DFT results

the filling of voids (a learned potential's choice of filling) predicts that CrAs2O7 (No. 1) (element: Na) has a number of Na atoms inserted per formula unit of 1.